Computed values

| compound | space group | case | functional | remark | result |
|---|---|---|---|---|---|
| Ba2BN2F | Pnma | point defect O_F | r2SCAN with HSE06 band edges | further charges may be stable | unpaired electrons (charge 0) 1; unpaired electrons (charge -1) 0.00 |
| orthorhombic-I ZrO2 | Pbca | point defect v_O, 8c lattice site at (0.13, 0.71, 0.37) in reduced coordinates | r2SCAN with HSE06 band edges | further charges may be stable | unpaired electrons (charge +2) 0.00; unpaired electrons (charge +1) 1; unpaired electrons (charge 0) 0.00 |
| delafossite AgInO2 | - | point defect Ni_In | r2SCAN with HSE06 band edges | - | unpaired electrons (charge +1) 0.00; unpaired electrons (charge 0) 1; unpaired electrons (charge -1) 2 |
| 4H-AlN | P63mc | interstitial N | r2SCAN with HSE06 band edges | further charges may be stable | unpaired electrons (charge +3) 0.00; unpaired electrons (charge +2) 1; unpaired electrons (charge +1) 2; unpaired electrons (charge 0) 1; unpaired electrons (charge -1) 0.00 |
| Bi3Al5O12 | Ia-3d | point defect Bi_i | r2SCAN with HSE06 band edges | - | unpaired electrons (charge +4) 1; unpaired electrons (charge +3) 0.00; unpaired electrons (charge +1) 0.00; unpaired electrons (charge -1) 0.00; unpaired electrons (charge -3) 0.00 |
| Mg2ZnP2 | P3m1 | point defect Eu_Zn | r2SCAN with HSE06 band edges | - | unpaired electrons (charge +1) 6; unpaired electrons (charge 0) 7 |
| orthorhombic La2TiO5 | - | point defect La_i | r2SCAN with HSE06 band edges | further charges may be stable | unpaired electrons (charge +3) 0.00; unpaired electrons (charge +2) 1; unpaired electrons (charge +1) 2 |
| Er3CuSnS7 | P63 | point defect Sb_Sn | r2SCAN with HSE06 band edges | - | unpaired electrons (charge +1) 0.00; unpaired electrons (charge 0) 1; unpaired electrons (charge -1) 0.00 |
| ordered AgSn0.5Ge0.5S2 | Pmn21 | point defect N_S, Wyck. 2a, frac. coords. 0 0.66 0.61 | r2SCAN with HSE06 band edges | - | unpaired electrons (charge 0) 1; unpaired electrons (charge -1) 0.00 |
| Ba4Nb2TeO12 | R3m | point defect Sb_Te | r2SCAN with HSE06 band edges | - | unpaired electrons (charge +1) 0.00; unpaired electrons (charge 0) 1; unpaired electrons (charge -1) 0.00 |
| zinc-blende GeSi | F-43m | interstitial Zn | r2SCAN with HSE06 band edges | further charges may be stable | unpaired electrons (charge +1) 1; unpaired electrons (charge 0) 0.00 |
| Y3GaS6 | Cmc21 | S vacancy, site 8b at 0.16 0.03 0.29 | r2SCAN with HSE06 band edges | further charges may be stable | unpaired electrons (charge +2) 0.00; unpaired electrons (charge +1) 1; unpaired electrons (charge 0) 0.00 |
| BaZnPF | P4/nmm | Ni on Zn's site | r2SCAN with HSE06 band edges | - | unpaired electrons (charge +1) 3; unpaired electrons (charge 0) 2; unpaired electrons (charge -1) 1 |
| TiSi2O6 | C2/c | point defect Al_Si | r2SCAN with HSE06 band edges | further charges may be stable | unpaired electrons (charge 0) 1; unpaired electrons (charge -1) 0.00 |
| Nb2MoO8 | P1 | point defect v_Nb, Wyck. 1a, frac. coords. 0.37 0.13 0.26 | r2SCAN with HSE06 band edges | further charges may be stable | unpaired electrons (charge +1) 0.00; unpaired electrons (charge 0) 1; unpaired electrons (charge -1) 2; unpaired electrons (charge -5) 0.00 |
| Ca2CuZn2P3 | P63/mmc | point defect Cr_Zn | r2SCAN with HSE06 band edges | further charges may be stable | unpaired electrons (charge 0) 4; unpaired electrons (charge -1) 5 |
| La3CuSiS7 | P63 | point defect Cu_La | r2SCAN with HSE06 band edges | further charges may be stable | unpaired electrons (charge 0) 0.00; unpaired electrons (charge -1) 1; unpaired electrons (charge -2) 0.00 |
| CdBe2Se3 | Fdd2 | point defect In_Cd | r2SCAN with HSE06 band edges | - | unpaired electrons (charge +1) 0.00; unpaired electrons (charge 0) 1; unpaired electrons (charge -1) 0.00 |
| Ba4Hf3O10 | I4/mmm | point defect Nb_Hf, Wyck. 2a, frac. coords. 0 0 0 | r2SCAN with HSE06 band edges | - | unpaired electrons (charge +1) 0.00; unpaired electrons (charge 0) 1; unpaired electrons (charge -1) 2 |
| beta-SrNH | - | point defect C_N | r2SCAN with HSE06 band edges | - | unpaired electrons (charge +3) 0.00; unpaired electrons (charge +2) 1; unpaired electrons (charge +1) 0.00; unpaired electrons (charge 0) 1; unpaired electrons (charge -1) 0.00 |
| tetragonal scheelite BiVO4 | I41/a | O vacancy | r2SCAN with HSE06 band edges | further charges may be stable | unpaired electrons (charge +2) 0.00; unpaired electrons (charge +1) 1 |
| Na3Cd2AsO6 | C2/m | Cd vacancy | r2SCAN with HSE06 band edges | - | unpaired electrons (charge +1) 1; unpaired electrons (charge 0) 0.00; unpaired electrons (charge -1) 1; unpaired electrons (charge -2) 0.00 |
| wolframite-type ScTaO4 | - | point defect Ta_i | r2SCAN with HSE06 band edges | - | unpaired electrons (charge +5) 0.00; unpaired electrons (charge +4) 1; unpaired electrons (charge +3) 0.00; unpaired electrons (charge +2) 1; unpaired electrons (charge +1) 0.00; unpaired electrons (charge 0) 1 |
| BaS2 | C2/c | point defect Br_S | r2SCAN+rVV10 with HSE06 band edges | - | unpaired electrons (charge +1) 0.00; unpaired electrons (charge 0) 1; unpaired electrons (charge -1) 0.00 |